fluorite-type titanium hydride(110) surface, thickness t = 10.9 Å
functional: DFT-r2SCAN
surface energy σ: 1.7 J/m^2

AgTlTe (space group Pnma), (010) surface, 7.3 Å film
functional: DFT-PBEsol
surface energy σ: 0.3 J/m^2

In₃Ag₅(112̄0) surface (space group P3̄m1, no. 164), thickness t = 6.2 Å
functional: PET-OMat-S (machine-learned potential)
surface energy σ: 0.5 J/m^2

L10 ZnNi(110) surface, thickness t = 3.8 Å
functional: DFT-PBEsol
surface energy σ: 1.8 J/m^2

PbAl(100) surface (space group C2/m, no. 12), thickness t = 5.3 Å
functional: BLYP
remark: doubtful: it includes the strain energy of another functional's geometry
surface energy σ: 0.1 J/m^2

ordered Ge₀.₅Si₀.₅O₂(001) surface (space group P2₁, no. 4), thickness t = 14.1 Å
functional: DFT-PBEsol
surface energy σ: 1.6 J/m^2

V2AlC MAX phase (space group P63/mmc), (11-20) surface, 4.3 Å film
functional: DFT-r2SCAN
remark: doubtful: it includes the strain energy of another functional's geometry
surface energy σ: 2.8 J/m^2

ZrNiAl-type AlPdY(101̄0) surface, thickness t = 18.6 Å
functional: DFT-PBE
surface energy σ: 1.4 J/m^2

YLuAsBi (space group R3m), (11-20) surface, 8.4 Å film
functional: DFT-PBE
surface energy σ: 1.0 J/m^2

NiCoSi₄(101) surface (space group P4/mmm, no. 123), thickness t = 12.3 Å
functional: DFT-PBEsol
surface energy σ: 1.6 J/m^2

CuSrP(112̄0) surface (space group P6₃/mmc, no. 194), thickness t = 6.2 Å
functional: PET-OMAD-S (machine-learned potential)
surface energy σ: 1.1 J/m^2

TiBrCl (space group P4/nmm), (100) surface, 9.2 Å film
functional: DFT-PBE
surface energy σ: 0.1 J/m^2

potassium fluoride(001) surface (space group Fm3̄m, no. 225), thickness t = 16.3 Å
functional: DFT-r2SCAN
remark: doubtful: it includes the strain energy of another functional's geometry
surface energy σ: 0.2 J/m^2

D023 ZrAl3 (space group I4/mmm), (100) surface, 8.0 Å film
functional: DFT-PBE
remark: doubtful: it includes the strain energy of another functional's geometry
surface energy σ: 1.7 J/m^2

NiCoFe₂(010) surface (space group Cm, no. 8), thickness t = 3.8 Å
functional: SevenNet-0 (machine-learned potential)
surface energy σ: 2.4 J/m^2

InNi₄Sb(112̄0) surface (space group P6̄m2, no. 187), thickness t = 6.3 Å
functional: PET-OMat-S (machine-learned potential)
surface energy σ: 1.0 J/m^2